First-principles data

| compound | space group | case | functional | maximum atom-resolved spin moment [μ_B] | E(ε) − E(0) [meV/atom] | ⟨σ_∥⟩ (tension positive) [GPa] |
|---|---|---|---|---|---|---|
| AlCoMn2 | F-43m, cubic | (110)-plane biaxial strain: +0.75% | r2SCAN | 3.627 | 1.283 | 2.229 |